Simulation summary

compound  system  functional  remark  result
amorphous In-Ga-Zn-O (In:Ga:Zn = 1:1:4)  O atom (bonded to 1 Ga and 2 Zn; 3.77 Å from the defect) at interstitial H (charge +1; as a hydroxyl; nearest metals Ga at 2.5 Å, Zn at 2.5 Å, Zn at 2.6 Å, Zn at 2.7 Å and In at 2.8 Å)  HSE06 on r2SCAN geometries  such values missed their lab check; a learned potential made the glass  ¹⁷O QCC (C_Q) 4.55 MHz
amorphous InGaZnO4 of low density (5.53 g/cm³)  O atom (bonded to 1 In, 1 Ga and 1 Zn; 2.90 Å from the defect) at an O vacancy holding two H (charge +2; as one H on metal and a hydroxyl; the missing O was bonded to 3 In and 1 Ga; nearest metals Ga at 1.9 Å, In at 2.3 Å, In at 2.4 Å, In at 2.6 Å and In at 3.5 Å)  HSE06 on r2SCAN geometries  such values missed their lab check; a learned potential made the glass; includes a lasting rearrangement of the glass  ¹⁷O QCC (C_Q) 5.79 MHz
amorphous In-Ga-Zn oxide (In:Ga:Zn = 1:2:1)  O atom (bonded to 1 In, 1 Ga and 1 Zn; 3.64 Å from the defect) at interstitial H (charge -1; as a hydroxyl; nearest metals Ga at 2.4 Å, In at 2.5 Å, Ga at 2.8 Å, Ga at 2.9 Å and In at 3.0 Å)  LAK on r2SCAN geometries  such values missed their lab check; a learned potential made the glass; it may ionize in a larger cell; metals trap two of the electrons, and in HSE06 such forms are almost never as stable as charge +1; includes a lasting rearrangement of the glass; the sign means little, as η is near 1  ¹⁷O QCC (C_Q) 4.81 MHz
amorphous In-Ga-Zn-O (In:Ga:Zn = 3:1:1)  O atom (bonded to 1 In, 1 Ga and 1 Zn; 2.86 Å from the defect) at an O vacancy holding one H (charge -1; as H on metal; the missing O was bonded to 3 In; nearest metals In at 1.8 Å, In at 2.0 Å, In at 2.5 Å, Zn at 2.6 Å and In at 3.6 Å)  r²SCAN  such values missed their lab check; a learned potential made the glass; metals trap two of the electrons, and in HSE06 such forms are almost never as stable as charge +1  ¹⁷O QCC (C_Q) 4.89 MHz; asymmetry η_Q of the quadrupole coupling tensor 0.30